Computed values

| Crystal | Space group | System | Functional | Ionization potential (IP) [eV] |
|---|---|---|---|---|
| BeHg₂Te₃ | Cmc2₁, #36 | (100) surface plane, 13.1 Å film | LDA | 5.22 |